Computed values

| compound | symmetry | method | mean electron mass [electron masses] |
|---|---|---|---|
| BiCaO6SbSr | R3 | LDA | 0.55 |
| C2N2S2Zn | P21/c | OFR2 | 0.99 |
| ordered Cs1.5Li1.5As | R-3m | WC | 0.19 |
| Rb2LaBiTe2S2 | P2/m | PBEsol | 0.23 |